DFT results

Ta<sub>2</sub>AlC (space group P6<sub>3</sub>/mmc), W diffusion via vacancies, occupying the Al lattice site, associated with a missing Al atom by PBEsol on r2SCAN geometries (remark: not checked against measurements; activation energies built on it missed their lab check) -> E<sub>m</sub> in the (001) plane 1.42 eV, maximum saddle-point energy of the dopant-moving jumps, with the lowest dopant–vacancy pair as zero 1.42 eV
TiAlN<sub>2</sub> (space group I4<sub>1</sub>/amd), interstitial Ni diffusion, ordered phase of the alloy by HSE06 on r2SCAN geometries (remark: not checked against measurements; a hybrid on so coarse a k-mesh is unreliable in a metal) -> migration energy along [100] 1.25 eV
zirconium nitride (space group Fm-3m), Li diffusion via vacancies, occupying the Zr lattice site, associated with a missing Zr atom by RPBE on r2SCAN geometries (remark: not checked against measurements; activation energies built on it missed their lab check) -> migration energy for three-dimensional diffusion 3.14 eV, maximum saddle-point energy of the dopant-moving jumps, with the lowest dopant–vacancy pair as zero 1.20 eV
niobium (space group Im-3m), Al diffusion via vacancies, occupying the Nb lattice site, associated with a missing Nb atom by RPBE on r2SCAN geometries (remark: not checked against measurements) -> migration energy for three-dimensional diffusion 0.74 eV, maximum saddle-point energy of the dopant-moving jumps, with the lowest dopant–vacancy pair as zero 0.74 eV, binding energy of the solute–vacancy pair (positive values mean binding) 0.27 eV
Nb2N (space group P-31m), Co migration by the vacancy mechanism, on Nb's site, paired with a vacancy of Nb by HSE06 on r2SCAN geometries (remark: not checked against measurements; a lower path may be missing; a hybrid on so coarse a k-mesh is unreliable in a metal; activation energies built on it missed their lab check) -> E<sub>m</sub> in the (001) plane 3.03 eV
B1 magnesium oxide, vacancy-assisted diffusion of substitutional F on O sites, path: the lowest for long-range travel, charge +1 by r2SCAN (remark: a doubtful electronic state; not checked against measurements) -> migration energy barrier 4.00 eV
silicon-I, interstitial Ga diffusion, path: the lowest for long-range travel, charge +1 by PBEsol -> migration energy barrier 1.25 eV
Y adatom on Al/Y-terminated D019 Al3Y(10-10), unreconstructed, termination with the lowest surface energy by RPBE (remark: the same calculation in r2SCAN missed its lab check on pure metals' adatoms) -> migration barrier along [001] 1.82 eV, Q<sub>∥</sub> (E<sub>f</sub> + E<sub>m</sub>) for diffusion parallel to [001], stoichiometric crystal at 300 °C 3.28 eV
nickel monoaluminide (space group Pm-3m), Rh diffusion via vacancies, occupying the Al lattice site, associated with a missing Al atom by r2SCAN (remark: not checked against measurements; a lower, disordered structure isn't counted; an upper bound; activation energies built on it missed their lab check) -> migration energy for three-dimensional diffusion 2.33 eV, maximum saddle-point energy of the dopant-moving jumps, with the lowest dopant–vacancy pair as zero 1.10 eV
titanium carbide (space group Fm-3m), Ru diffusion via vacancies, occupying the C lattice site, associated with a missing C atom by PBEsol on r2SCAN geometries (remark: not checked against measurements; activation energies built on it missed their lab check) -> migration energy for three-dimensional diffusion 2.49 eV, maximum saddle-point energy of the dopant-moving jumps, with the lowest dopant–vacancy pair as zero 2.49 eV
diffusion of the Co self-interstitial along the Σ5 (310)[001] symmetric tilt grain boundary in fluorite CoSi2 by RPBE (remark: not checked against measurements) -> migration barrier along [001] 2.04 eV, migration barrier along [1-30] 2.04 eV, excess migration barrier over bulk for the easiest direction -0.29 eV, migration barrier in the easiest direction minus the bulk's, plus the segregation energy -0.56 eV
single Si vacancy at the Si-terminated (010) surface of C49 TiSi<sub>2</sub>, unreconstructed, termination with the lowest surface energy by r2SCAN (remark: this method missed its lab check on pure metals' adatoms; this ideal face wouldn't be stable in equilibrium) -> migration barrier along [100] 0.55 eV, Q<sub>∥</sub> (E<sub>f</sub> + E<sub>m</sub>) for diffusion parallel to [100], stoichiometric crystal at 300 °C 0.83 eV, barrier height for migration crosswise to [100] 0.69 eV, activation energy Q for diffusion transverse to [100], formation plus migration, at exact stoichiometry and 300 °C 0.96 eV, migration barrier across [100] relative to the lowest metastable state on the path 0.53 eV